Computed values

Ga2Ir3B (Pmm2) was studied in HISS+SOC, where its density of states within about 0.2 eV of the Fermi level equals 0.191 states/eV per atom.
CrMo3Ru2 (R-3m) (-2.4% biaxial strain in the (11-20) plane) was studied in TM, where its volume equals 14.2 Å³/atom.